Computed values

## orthorhombic Ga6VTi5 (space group Immm)
r²SCAN results
remark: metallic, and in good metals electrons carry most of the heat
B/G: 1.50
longitudinal wave velocity: 5.98 km s⁻¹
transverse acoustic velocity: 3.55 km s⁻¹
average acoustic velocity: 3.93 km s⁻¹
characteristic Debye temperature Θ: 473 K
theoretical minimum κL: 1.2 W m-1 K-1

## antiperovskite PbSr3O
r2SCAN+rVV10 results
small-sphere absorption in water over the 400–700 nm range: 12 μm²/μm³
small-sphere absorption in water over the 700–1350 nm range: 4.6 μm²/μm³